Computed values

Within r²SCAN, rhenium technetium carbide (Re4TcC3) (P3m1) is found to have a G-modulus of 274 GPa and an elastic modulus (E) of 673 GPa.

MgZnGa2Al2Te2Se6 (P2) was studied in r2SCAN+rVV10, where its G-modulus equals 23 GPa and its elastic modulus (E) equals 59 GPa.

Within GGA-PBEsol, Na7O2(PO4) (Cm) is found to have a G-modulus of 21 GPa and an elastic modulus (E) of 54 GPa.

HfIr5Ga2 intermetallic (I4/mmm) was studied in GGA-PBEsol, where its G-modulus equals 140 GPa and its elastic modulus (E) equals 359 GPa.

pyrochlore gadolinium hafnate was studied in r²SCAN, where its G-modulus equals 101 GPa and its elastic modulus (E) equals 257 GPa.

Mg4Zr4Ta2Mo6In2C9 (C2/m) was studied in r²SCAN, where its G-modulus equals 96 GPa and its elastic modulus (E) equals 237 GPa.

lutetium niobium oxide (Lu8Nb8O31) (P1) was studied in r²SCAN, where its G-modulus equals 66 GPa and its elastic modulus (E) equals 175 GPa.

MgPt2Ga intermetallic (I4/mmm) was studied in r²SCAN, where its G-modulus equals 65 GPa and its elastic modulus (E) equals 173 GPa.

Within r2SCAN+rVV10, cesium potassium scandium telluride (CsK2Sc9Te12) (P-3m1) is found to have a G-modulus of 27 GPa and an elastic modulus (E) of 67 GPa.

Zn5Sn2Si3N10 (I-4) was studied in r2SCAN+rVV10, where its G-modulus equals 97 GPa and its elastic modulus (E) equals 249 GPa.

Within r²SCAN, Nb3O7 (C2/m) is found to have a G-modulus of 65 GPa and an elastic modulus (E) of 173 GPa.

Within r²SCAN, Sr2La2CuO2N2 (I4/mmm) is found to have a G-modulus of 61 GPa and an elastic modulus (E) of 154 GPa.

Within r2SCAN+rVV10, Rb4Y2ZnHfO8 (Cmce) is found to have a G-modulus of 48 GPa and an elastic modulus (E) of 123 GPa.

yttrium zirconium fluoride (YZrF7) (P21) was studied in r²SCAN, where its G-modulus equals 32 GPa and its elastic modulus (E) equals 79 GPa.

yttrium silver antimonide (Y5Ag2Sb) (I4/mcm) was studied in r2SCAN+rVV10, where its G-modulus equals 24 GPa and its elastic modulus (E) equals 65 GPa.

Within r2SCAN+rVV10, NiAs-type TiSb (P63/mmc) is found to have a G-modulus of 48 GPa and an elastic modulus (E) of 123 GPa.